Formula & Space group & System & Functional & Remark & Isotropic ²⁷Al hyperfine coupling a [MHz] & Axial ²⁷Al hyperfine coupling b (A∥ = a + 2b) [MHz] \\
\hline
wurtzite AlN & - & N self-interstitial (N_i), charge +2, spin 1/2, about C1 symmetry, nucleus: Al with 4 N at 1.86 to 1.90 Å, 4.46 Å from the atom with the most spin & HSE06 & the isotropic part lacks core polarization & 5.28 & 0.87 \\
alpha-Al2O3 & #167 & Al-site vacancy (V_Al), charge -2, spin 1/2, about C1 symmetry, nucleus: Al with 6 O at 1.84 to 1.99 Å, 1.99 Å from the atom with the most spin & PBEsol on HSE06 geometries & the isotropic part lacks core polarization & -11.5 & 0.47 \\